Computed values

Bi at the Σ9 symmetric tilt boundary with GB plane (114) and tilt axis [11̄0] in bcc Mo, 0.84 nm² per solute atom / PBEsol (remark: the same calculation in r2SCAN missed its lab check) / E_seg at the most favorable segregation site, relative to a substitutional site in bulk Mo (negative if bound) -1.95 eV
S segregated to the coincidence interface between Mo(001) and TiN(001), solute on an Mo site 1.7 Å from the interface, one per 0.79 nm², 8:9 cell match, 45° rotation, TiN strain -0.7% and -0.7% / r2SCAN (remark: not checked against measurements; an idealized interface, with no sites tried inside the TiN) / energy change on moving the solute from a substitutional site in bulk Mo to the segregation site -2.76 eV